First-principles data

Q: What does DFT (r2SCAN) give for Ge-site Mg in stannite CdCu₂GeSe₄ (I-42m) (1 in 5)?
A: The theoretical largest Eg near the Fermi energy is 0.283 eV and the theoretical HOMO-LUMO gap is 0.000 eV.
When undoped CdCu2GeSe4 (α, stannite type, I-42m) is measured, the band gap is 1.29 eV.

Task: estimate the DFT (r2SCAN) result for Ag4In (I4/m).
Answer: unit-cell parameter a 6.593 Å, unit-cell parameter c 4.179 Å, density ρ 9.989 g/cc, average distance from each atom to its closest neighbor 2.922 Å and average distance from In to its 12 nearest neighbors 2.955 Å

Task: estimate the PET-OMat-S (machine-learned potential) result for the Pt-Co-Ru-Al compound PtCo₂Ru₂Al₅ (C2/m).
Answer: Debye temperature (elastic) 405.4 K

Task: estimate the DFT-PBEsol result for neutral interstitial Rb in rubidium uranium oxide (Rb₂UO₄) (I4/mmm) (35-atom cell, from the pure elements).
Answer: E_form 0.70 eV

Q: What does r2SCAN+rVV10 give for S-site Sn in stannite ZnCu₂GeS₄ (I-42m) (1 in 16)?
A: The substitution energy is 2.94 eV.

Q: What does DFT (r2SCAN) give for neutral interstitial P in francium potassium gold phosphide (FrKAu₄P₂) (I-4m2) (32-atom cell, from the pure elements)?
A: The E_form is 1.98 eV.

Task: estimate the hybrid DFT (HSE06) result for a neutral Si vacancy (next to 5 Nb, 3 Si and 2 Ta) in Ta2Nb4Si5 (C2/c) (44-atom cell, from the pure elements) (remark: doubtful: it includes the strain energy of another functional's geometry).
Answer: E_form 2.45 eV

Q: What does DFT (r2SCAN) give for a (100)-oriented surface of uranium vanadium carbide (UVC₂) (Pnma) (5.5 Å film)?
A: The magnetic moment per atom is 0.61 Bohr magnetons per atom.